Computed values

Calculations on AlGa₃Ca [No. 107] with r²SCAN yield an average DOS within approximately ±0.2 eV of the Fermi level of 0.175 states/eV per atom, an unscreened plasma energy averaged over polarisation directions of 4.745 eV, a bare in-plane plasma frequency ω_p,ab of 5.481 eV, an intraband plasma energy for polarisation parallel to the c axis of 2.730 eV, a direction-averaged ρλ of 23.46 10⁻¹⁶ Ω m² and an in-plane ρλ product of 18.07 10⁻¹⁶ Ω m².

Calculations on Ba3In3Ge2SbO14 [P321] with SevenNet-l3i5+D3(BJ) (machine-learned potential) yield a compression modulus of 82 GPa.

Calculations on PtSBr2 [P21/m] with r2SCAN+rVV10 yield a lowest zone-center optical phonon frequency (negative if imaginary) of 36.19 cm^-1.

With r2SCAN+rVV10, we obtain for Pb2GeSi7 [R3m] an average DOS within approximately ±0.2 eV of the Fermi level of 0.092 states/eV per atom.